1. ZrHfSr₂O₆ in C2/m: MACE-MPA-0 (machine-learned potential) bulk modulus B0 154 GPa
2. Zr₃HfC₄ in Pm-3m, +1% [111] uniaxial strain: DFT-r2SCAN density of states within about 0.2 eV of the Fermi energy 0.106 states/eV per atom, energy relative to the unstrained structure 1.624 meV/atom, axial stress under uniaxial loading (tensile positive) 4.162 GPa
3. BaSrHf2O6 in P4/mmm, -1.6% biaxial strain in the (110) plane: DFT-PBE electron band mass 0.45 m_0
4. wurtzite MgS in P6₃mc: PET-OMAD-S (machine-learned potential) softest optical mode frequency at q = 0 (negative if unstable) 79.57 cm^-1
5. Y2MgP2Br2 in R3m: DFT-PBE heat of formation -1.3 eV/atom
6. GeHfO₂S in P4/mmm: DFT-r2SCAN heat of formation -1.9 eV/atom
7. SnGeO4 in Cmmm, +3% uniaxial strain along [001], other dimensions held: GW (G₀W₀@PBE) calculated Eg^dir 1.932 eV
8. wurtzite ZnO in P63mc, +2.4% uniaxial strain along [0001]: DFT (LDA) softest optical mode frequency at q = 0 (negative if unstable) 89.66 cm^-1